{"formula": "C2MgSc2", "sg": "P-3m1", "xc": "rSCAN", "density of states within about 0.2 eV of the Fermi energy [states/eV per atom]": 0.046}
{"formula": "As4Ge3", "sg": "P63", "xc": "DFT-PBE", "remark": "doubtful: it includes the strain energy of another functional's geometry", "ΔE relative to P63/m [meV atom⁻¹]": -25.78}
{"formula": "Cd3Al", "sg": "P-6m2", "xc": "SCAN", "remark": "doubtful: it includes the strain energy of another functional's geometry", "E_f [eV atom⁻¹]": 0.10}
{"formula": "Ga2BiSb3Te9", "case": "sheet", "xc": "DFT-PBEsol", "average nearest-neighbor distance [Å]": 2.895, "geometric thickness (center to center of the outermost atoms) [Å]": 7.106, "cell length a [Å]": 7.230, "⟨d_NN⟩ (Bi site, 6-fold coordination) [Å]": 3.092}
{"formula": "Bi2O6RuTi", "sg": "R-3", "xc": "MACE-MPA-0 (machine-learned potential)", "cell volume per atom [Å³/atom]": 12.7}
{"formula": "NbPtAl2", "sg": "I-4m2", "xc": "DFT-r2SCAN", "cell volume per atom [Å³/atom]": 15.6}
{"formula": "CuOsZr2", "sg": "P4/mmm", "case": "uniaxial strain ε = +1.6% along [110]", "xc": "DFT-PBE", "mean transverse strain ε_trans [%]": -0.549}
{"formula": "GeO4Si", "sg": "Pmn21", "xc": "CHGNet 0.3.0 (machine-learned potential)", "cell volume per atom [Å³/atom]": 8.9}
{"formula": "Hg3SeTe4Zn2", "sg": "Imm2", "xc": "Stillinger-Weber (force field)", "Hill shear modulus [GPa]": 17.19, "Young's modulus (Voigt–Reuss–Hill average) [GPa]": 46.05, "Poisson's ratio (Hill)": 0.339, "longitudinal wave velocity of the polycrystalline aggregate [km s⁻¹]": 3.127, "polycrystalline transverse sound velocity [km s⁻¹]": 1.542, "Debye temperature from elastic constants [K]": 165.2}
{"formula": "AlLiO6Ti2", "sg": "Pmm2", "case": "external pressure of 3 GPa", "xc": "DFT-r2SCAN", "directional harmonic mean hole mass ⟨1/m_h*⟩⁻¹ [m_0]": 2.315}
{"formula": "AlAsBN", "sg": "R3m", "case": "-0.75% isotropic strain within the (0001) plane", "xc": "DFT-PBEsol", "cell length a [Å]": 3.227, "lattice constant c [Å]": 16.29, "D_calc [g/cm3]": 4.298, "average nearest-neighbor distance [Å]": 1.785, "shortest N nearest-neighbour distance [Å]": 1.581, "maximum first-shell bond length around nitrogen [Å]": 1.581}
{"formula": "BaCaO6Sn2", "sg": "P4/mmm", "xc": "DFT-r2SCAN", "cell volume per atom [Å³/atom]": 13.5}
{"formula": "Co3Rh", "sg": "Cmmm", "case": "+1.6% isotropic strain within the (010) plane", "xc": "DFT-PBE", "density of states within about 0.2 eV of the Fermi energy [states/eV per atom]": 1.328, "electron spin polarization in an energy window around E_F [%]": -59.20, "maximum site-projected spin moment [Bohr magnetons]": 1.856, "energy relative to the unstrained structure [meV atom⁻¹]": 4.237, "mean in-plane normal stress in the tension-positive convention [GPa]": 3.599}
{"formula": "AlGaN2", "sg": "Cm", "xc": "r2SCAN+D4", "remark": "doubtful: it includes the strain energy of another functional's geometry", "E_f [eV atom⁻¹]": -1.20}
{"formula": "InGaSe2", "case": "sheet, +0.8% uniaxial strain in its plane, at right angles to a shortest lattice vector", "xc": "DFT-PBE", "remark": "doubtful", "E_vac − E_VBM [eV]": 5.83}
{"formula": "Al2Ga3P2Sb3", "sg": "Cm", "xc": "WC", "cell volume per atom [Å³/atom]": 25.4}